{"formula": "orthorhombic MgZn4SeTe4", "sg": "Imm2", "xc": "DD-RSH-CAM", "calculated minimum direct band gap [eV]": 2.646}
{"formula": "monoclinic ordered La2Se2.5S0.5", "sg": "Pm", "xc": "TPSS", "remark": "doubtful: it includes the strain energy of another functional's geometry", "ΔEf [eV per atom]": -2.1}